Computed values

NbAsS<sub>5</sub> (space group No. 2) by r2SCAN+rVV10 → volume 22.7 Å³ per atom